First-principles data

r2SCAN+rVV10 predicts that the reaction Zn-O-H* + Hf(NMe2)4 → Zn-O-Hf(NMe2)3* + HNMe2 (next cycle's ligand exchange; following O-H* + ZnMe2 → O-ZnMe* + CH4 and then O-ZnMe* + H2O → O-Zn(OH)* + CH4; the grafted Zn is bonded to one O and one OH of the surface) on SiO₂(101) surface (α-cristobalite) bearing 4.9 OH/nm² as single silanols (1.63 nm² cell) has a Bader charge of reacting O (TS) of -1.31 e, a Bader charge of reacting H (TS) of 0.57 e, a Bader charge of reacting Hf (TS) of 2.47 e and a Bader charge of reacting N (TS) of -1.25 e.